{"formula": "TiSi2", "sg": "Fddd", "case": "randomly placed Pt atoms on Ti sites, 2.9 per 100 lattice sites, or 9% of the Ti sites", "xc": "r2SCAN on PBEsol geometries", "g(EF), electronic density of states per atom at the Fermi level [states/(eV atom)]": 0.31}
{"formula": "F-terminated Si(100)-(2×1) (one F per dimer atom)", "case": "one impact of a neutral 25 eV Xe atom, straight down the normal, aimed 1.31 Å off the Si atom sitting 2.5 Å below the top and 0.63 Å off the Si atom sitting 3.9 Å below the top, slab at 0 K, depth measured downward from the host's highest atom, negative above", "xc": "r2SCAN molecular dynamics", "remark": "one trajectory, not a mean", "slab KE at t = 1.3 fs [eV]": 0.00, "slab KE at t = 11.6 fs [eV]": 0.00, "slab KE at t = 22.3 fs [eV]": 0.01, "slab KE at t = 33.2 fs [eV]": 0.20, "slab KE at t = 44.5 fs [eV]": 1.11, "slab KE at t = 55.9 fs [eV]": 1.95}
{"formula": "Si2CN4", "sg": "Aea2", "case": "Ca on Si's site", "xc": "HSE06", "nearest-neighbour distance dNN of Ca (neighbour: N), charge +4 [Å]": 2.42, "off-center displacement of Ca (charge state +4) [Å]": 3.58, "nearest-neighbour distance dNN of Ca (neighbour: N), charge +1 [Å]": 2.33, "off-center displacement of Ca (charge state +1) [Å]": 1.84, "nearest-neighbour distance dNN of Ca (neighbour: N), charge 0 [Å]": 2.26, "off-center displacement of Ca (charge state 0) [Å]": 1.19}
{"formula": "Cu", "sg": "Fm-3m", "case": "adsorbed atomic B on the (100) surface, unreconstructed, with the step along [011], on the vicinal (9 -1 1) surface with terraces 11.4 Å wide, one B per 7.6 Å of step, with B at the step, bonded to 2 Cu of the step's foot and 2 Cu of the terrace", "xc": "PBEsol", "remark": "not checked against measurements", "energy relative to the most stable terrace site [eV]": -0.04}
{"formula": "Bi_i in amorphous Ti₃₇Al₂₇C₃₆", "case": "optimized from starting points in the largest free-volume pockets, avg. over sites", "xc": "r2SCAN", "remark": "not checked against measurements; a learned potential made the glass; an estimate, as the glass settled further at some sites", "solution energy with bulk bismuth as the reference state [eV]": 2.06}
{"formula": "elementary step *SiClI₂ → *SiI₂ + *Cl on tetragonal-phase MoSi₂(110) with mixed Mo/Si termination", "xc": "harmonic transition-state theory on optB88-vdW//rev-vdW-DF2", "remark": "the same calculation in rev-vdW-DF2 missed its lab check on barriers", "log10(k1/s⁻¹), forward step, T = 200 °C": 7.2, "log10(k1/s⁻¹), forward step, T = 300 °C": 8.1, "log10(k1/s⁻¹), forward step, T = 400 °C": 8.7, "300 °C reverse rate constant per site at unit coverages, log10(k/s⁻¹)": 7.7}
{"formula": "gallium nitride", "case": "Be–Zn complex (Be_Ga–Zn_Ga), N↑ − N↓ equivalent to 1 μB at q = -1 and 0 μB at q = -2", "xc": "HSE06", "remark": "the pair isn't bound at some charges; such barriers missed their lab check, and real ones can be far lower", "classical electron-capture energy barrier from the crossing of the configuration-coordinate curves, initial charge -1 [eV]": 0.49, "Marcus barrier for conduction-band electron capture by the -1 charge state [eV]": 0.99, "non-radiative hole-capture barrier by Marcus theory, starting from charge state -2 [eV]": 0.08}
{"formula": "interstitial C near the interface of SiO2 on Si(001) (model 2)", "case": "1.3 Å into the Si from interface 1, bonded to 3 Si at charge +1, bonded to 3 Si at charge -2, Fermi level at the VBM of Si, against graphite", "xc": "HISS", "remark": "one site in one model; not checked against measurements", "formation energy of the defect with charge q = 0 [eV]": 2.26, "formation energy of the defect with charge q = -1 [eV]": 4.04}
{"formula": "dimolybdenum carbide", "sg": "Pbcn", "case": "Mn diffusion via vacancies, on the Mo site, paired with a V_Mo, axes a < c < b", "xc": "optB86b-vdW on r2SCAN geometries", "remark": "not checked against measurements", "impurity–vacancy binding energy (positive if attractive) [eV]": 0.19}
{"formula": "zinc selenide", "case": "Ag at the Zn position, N↑ − N↓ equivalent to 1 μB at q = 0 and 0 μB at q = -1", "xc": "HISS", "remark": "such values missed their lab check", "reorganisation energy λ for q = 0, starting at the q = -1 equilibrium geometry [eV]": 0.18, "Huang–Rhys factor on the q = 0 potential energy surface, starting from the q = -1 structure": 11, "ħΩ (charge 0, 0/-1 configuration coordinate) [meV]": 14, "reorganisation energy λ for q = -1, starting at the q = 0 equilibrium geometry [eV]": 0.22, "Huang–Rhys factor on the q = -1 potential energy surface, starting from the q = 0 structure": 12, "ħΩ (charge -1, 0/-1 configuration coordinate) [meV]": 16}
{"formula": "β-gallium(III) oxide", "case": "In–vacancy complex (In_Ga–Vac_O), charge +1, spin 1/2, on the Ga site with 4 O at a mean 1.84 Å and the O site with 3 Ga at a mean 1.91 Å, about Cs symmetry, nucleus: Ga with 4 O at 1.82 to 1.92 Å, 5.6 Å from the atom with the most spin", "xc": "HSE06", "remark": "this charge is never the stable one; the isotropic part lacks core polarization", "isotropic hyperfine parameter a(⁶⁹Ga) [MHz]": 27.2, "⁶⁹Ga anisotropic hyperfine parameter b (A∥ = a + 2b) [MHz]": 0.90}
{"formula": "Ta2C", "sg": "P-3m1", "case": "Pt on Ta's site, rich limits set by the pure elements or spontaneous vacancies, ignoring other compounds", "xc": "PBEsol on r2SCAN geometries", "remark": "not checked against measurements", "defect formation energy of dissolved Pt, Ta-rich chemical potentials, bulk Pt reference [eV]": 2.14, "defect formation energy of dissolved Pt, C-rich chemical potentials, bulk Pt reference [eV]": 1.15}
{"formula": "a-InZnO (In:Zn = 5:1)", "case": "O atom (neighbours In at 2.09 Å (which has 5 O), In at 2.11 Å (6 O), In at 2.15 Å (6 O)), quenched, defect-free, sample ID 4, 1 eV broadening applied, energy calibrant: measured ZnO peak", "xc": "r2SCAN with half a core hole", "remark": "such values missed their lab check; a learned potential made the glass", "O K-edge absorption threshold (taken at a cross-section of 0.25 Mb) [eV]": 530.63, "O K-edge XAS centroid (528–548 eV) [eV]": 538.32, "O K-edge NEXAFS peak position (1st of 2) [eV]": 533.5, "energy position of oxygen K-edge XANES peak 2 of 2 [eV]": 539.7}
{"formula": "the aqueous equilibrium [Ce(C2H5O7P2)(H2O)6] ⇌ [Ce(C2H4O7P2)(H2O)4]⁻ + 2 H2O + H⁺", "case": "ligand, in any protonation state: 1-hydroxyethane-1,1-diphosphonate", "xc": "r2SCAN-D4/SMD//B3LYP-D4 with 12 explicit outer waters", "remark": "the same calculation in ωB97M-V/SMD missed its lab check; the method's mean absolute error on like measurements is 2.6 log units; Ce's f orbital was held fixed, which can move it by several kJ/mol", "acidity constant pK_a at 25 °C": 4.1}
{"formula": "Al(CH₃)₂Cl adsorbed on the mixed aluminum/rhodium-terminated (110) face of RhAl already covered with 3.0 CH₂CHCH₂ species per square nanometer", "case": "1.01 nm² surface supercell", "xc": "rev-vdW-DF2", "d_min(Al–Rh), adsorbate Al to surface Rh [Å]": 2.58, "d_min(Cl–Rh), adsorbate Cl to surface Rh [Å]": 2.55, "longest aluminum-carbon bond length in the adsorbate [Å]": 2.00, "adsorbate Al–Cl bond length [Å]": 2.35}
{"formula": "amorphous In-Zn oxide (In:Zn = 1:5)", "case": "Zn atom (bonded to 3 O at 1.84 to 1.97 Å), defect-free, quenched sample 6", "xc": "LAK on r2SCAN geometries", "remark": "such values missed their lab check; a learned potential made the glass", "⁶⁷Zn quadrupolar coupling constant C_Q [MHz]": 52.3}
{"formula": "aqueous-phase attack of the HF₂⁻ ion that cleaves the Si–N bond of Si(NH₂)₃-NH₂ (a cluster representing silicon nitride)", "case": "1 additional explicit water molecule(s), etchant 1 mol/L, associative pathway", "xc": "LC-ωPBE-D3(BJ)/SMD//B3LYP-D4", "remark": "this method missed its lab check; with so few waters the barrier may be far off; ωB97M-V's Si-N barriers are far below those from measured etch rates", "largest free energy barrier at 25 °C measured from the reactants or any preceding minimum [kJ mol⁻¹]": 59.8, "log10 of the per-bond transition state theory rate in s⁻¹ at 25 °C in 1 M etchant": 2.3}
{"formula": "4H-silicon carbide", "sg": "P6₃mc", "case": "O–Sc complex (O_C–Sc_Si), 4H host, complex of charge +1 spanning the C site (4 Si atoms 1.88–1.90 Å away) and the Si site (4 C atoms 1.88–1.89 Å away)", "xc": "r2SCAN", "remark": "such values missed their lab check", "C 1s ΔBE (initial state, defective minus perfect crystal, 2-atom average at 3.2 Å from the defect center) [eV]": 0.70, "Si 2p ΔBE (initial state, defective minus perfect crystal, 2-atom average at 3.3 Å from the defect center) [eV]": 0.24, "C 1s ΔBE (initial state, defective minus perfect crystal, 2-atom average at 3.5 Å from the defect center) [eV]": 0.65, "C 1s ΔBE (initial state, defective minus perfect crystal, 2-atom average at 3.7 Å from the defect center) [eV]": 0.57}
{"formula": "monoclinic zirconium dioxide", "sg": "P2₁/c", "case": "Mg–N complex (Mg_Zr–N_O), charge state 0, total spin 1/2, O site with CN = 3 (avg. O–Zr 2.09 Å), point group ≈ C1", "xc": "r2SCAN on HSE06 geometries", "sum of Mg atomic spin populations [electrons]": 0.01, "sum of N atomic spin populations [electrons]": 0.69, "sum of O atomic spin populations [electrons]": 0.30, "sum of Zr atomic spin populations [electrons]": 0.00}
{"formula": "the aqueous reaction NH2OH + SiH(SiH3)2(OSiH3) → Si(ONH2)(SiH3)2(OSiH3) + H2", "case": "undissociated molecules at 1 mol/L in pure water, no explicit solvent", "xc": "ωB97M-V/SMD//B3LYP-D4", "remark": "checked against only a few measurements", "ΔrG(25 °C) [kJ mol⁻¹]": -66.4, "reaction energy (electronic, no ZPE or thermal corrections) [kJ mol⁻¹]": -66.1}
{"formula": "Cu2O", "sg": "Pn-3m", "case": "Zn on Cu's site next to Zn on Cu's site, in its lowest form at each charge", "xc": "HSEsol", "remark": "the pair may not be bound; not checked against measurements", "transition level ε(2+/+) measured from the VBM [eV]": 0.74, "shift per unit pressure of the (+2/+1) defect level measured from the valence band edge, ET − EV [meV/GPa]": 9, "pressure coefficient of the depth of the (+2/+1) charge transition level below the conduction band edge [meV/GPa]": 14}
{"formula": "Ta(110) (clean surface)", "case": "ordered monolayer of the phosphonic acid C18H39O3P (R-PO(OH)2 → RPO3* + H2, R = octadecyl), molecular coverage 3.72 nm⁻², 2 per periodic cell", "xc": "r2SCAN+rVV10 on rev-vdW-DF2 geometries", "remark": "this kind of calculation missed its lab check; such changes were mostly too negative", "work function shift relative to the uncoated surface [eV]": -2.87}
{"formula": "a-InGaZnO (In:Ga:Zn = 2:1:2)", "case": "O atom (bonded to 2 In and 2 Zn; 2.80 Å from the defect) at an O vacancy with one H 3.5 Å away (charge -1; as H on metal; the missing O was bonded to 2 In and 1 Zn; the metals nearest to the vacant site are In at 1.6 Å, Zn at 1.7 Å, Zn at 1.8 Å, In at 3.6 Å and Zn at 4.0 Å)", "xc": "r2SCAN", "remark": "such values missed their lab check; a learned potential made the glass; metals trap two of the electrons, and in HSE06 such forms are almost never as stable as charge +1", "C_Q (e²qQ/h) of ¹⁷O [MHz]": -1.39, "ηQ": 0.39}
{"formula": "a-InGaO (In:Ga = 1:5)", "case": "Ga atom (bonded to 4 O; to 5 O without the defect; 2.49 Å from the defect) at an O vacancy (charge +2; the missing O was bonded to 3 Ga; nearest metals Ga at 2.1 Å, Ga at 2.5 Å, Ga at 2.8 Å, Ga at 3.1 Å and Ga at 3.2 Å)", "xc": "HSE06 on r2SCAN geometries", "remark": "such values missed their lab check; a learned potential made the glass", "⁷¹Ga quadrupole coupling constant (C_Q) [MHz]": 17.5}
{"formula": "aluminum nitride", "case": "O–S complex (O_N–S_N), charge +1, spin 1/2, about C1 symmetry, nucleus: Al with 4 N at 1.88 to 1.91 Å, 3.25 Å from the atom with the most spin", "xc": "DD-PBE0 on HSE06 geometries", "remark": "this charge is never the stable one", "²⁷Al quadrupolar coupling constant [MHz]": -1.56, "net spin within the atom's Voronoi cell [electrons]": 0.010}
{"formula": "the aqueous cleavage of the Si-H bond of Si(SiH3)3-H (a cluster model of silicon) by F⁻", "case": "1 further explicit water, etchant at 1 mol/L, associative path", "xc": "ωB97M-V/C-PCM//B3LYP-D4", "remark": "this method missed its lab check; with so few waters the separated reactants lie too high, so the etchant seems too reactive", "relative Gibbs energy of the pre-reactive complex (25 °C, separated reactants as zero) [kJ mol⁻¹]": 18.1, "ΔG‡(TS1) vs. separated reactants (Si–F formation, 25 °C) [kJ mol⁻¹]": 23.5, "free energy ΔG of the reaction intermediate referenced to infinitely separated reactants (adduct, 25 °C) [kJ mol⁻¹]": 11.4, "ΔG‡ of TS2 (Si–H scission with H transfer, 25 °C) measured from the separated reactants [kJ mol⁻¹]": 91.3, "G_rel of the product complex (25 °C, reference: infinitely separated reactants) [kJ mol⁻¹]": -47.3}
{"formula": "α-Ga2O3 (R-3c) with Ce on 6.25% of the Ga sites (2.6×10²¹ cm⁻³)", "case": "periodic array of neutral dopants, at the undoped r2SCAN lattice, no spin-orbit coupling", "xc": "TASK on r2SCAN geometries", "remark": "not checked against measurements; dopant states pin the Fermi level, so the carrier count is an estimate", "doping-induced shift of the lowest sublevel of the split conduction band edge (majority spin) [eV]": 0.211, "spectral weight carried by the lowest component of the split majority-spin conduction band edge [%]": 78, "ΔE on doping (2nd-lowest sublevel of the split CB edge, majority spin) [eV]": 0.467, "spectral weight of the second-lowest CBM-derived level (majority spin) [%]": 8}
{"formula": "solid C15H30N3S6Sb (SMILES CCN(CC)C(=S)[S][Sb]([S]C(=S)N(CC)CC)[S]C(=S)N(CC)CC)", "case": "disordered molecular crystal modeled as ordered, space group P21/c, 4 formula units in the primitive cell", "xc": "PBE0-D4//rev-vdW-DF2", "remark": "the same calculation in rev-vdW-DF2 missed its lab check on differences between like compounds", "molar enthalpy of sublimation at T = 298 K [kJ mol⁻¹]": 178.0}
{"formula": "Cl loss from cyclo[CH(SiCl₂)CHCHCHCH]* to the surface, giving cyclo[CH(SiCl)CHCHCHCH]* + Cl*, on Si/Ti-terminated Ti₅Si₃(0001)", "xc": "optB88-vdW//rev-vdW-DF2", "remark": "not checked against measurements; the program warned about an electronic state", "ΔrE for separately adsorbed species [eV]": -1.06}
{"formula": "Ge(111):H (1 H per top Ge)", "case": "etch step (*Ge)SiH2(OH) + H2O(g) → *GeH + SiH2(OH)2(g) (H2O breaking the last Si-Ge back bond), 1.25 nm² supercell", "xc": "transition-state theory on HSE06-D3(BJ)//r2SCAN+rVV10", "remark": "r2SCAN+rVV10 missed its lab check on barriers", "log10 of the elementary-step rate per free surface site in s⁻¹ from the gas at p = 1 Torr and T = 25 °C": -13.6, "log10 of the elementary-step rate per free surface site in s⁻¹ from the gas at p = 1 Torr and T = 250 °C": -6.8, "log10 of the elementary-step rate per free surface site in s⁻¹ from the gas at p = 1 Torr and T = 600 °C": -3.1, "log₁₀ of the surface reaction rate constant k (s⁻¹) from the adsorbed state at 25 °C": -9.6, "log₁₀ of the surface reaction rate constant k (s⁻¹) from the adsorbed state at 250 °C": -0.7, "log₁₀ of the surface reaction rate constant k (s⁻¹) from the adsorbed state at 600 °C": 4.0}
{"formula": "gaseous Ni(OH)(iPr-amd)", "case": "name: (N,N'-diisopropylacetamidinato)(hydroxo)nickel", "xc": "ωB97M-V//ωB97X-D3(BJ)", "remark": "not checked against measurements", "vertical ionisation energy (VIE) [eV]": 7.57, "EA_ad [eV]": 0.96, "first VDE of the corresponding monoanion [eV]": 1.25}
{"formula": "Ca_i in amorphous HfO₂", "case": "Fermi level at the middle of the band gap", "xc": "PBEsol on r2SCAN geometries", "remark": "not checked against measurements; a learned potential made the glass; this method may prefer other sites", "thermodynamically stable charge state [e]": 2}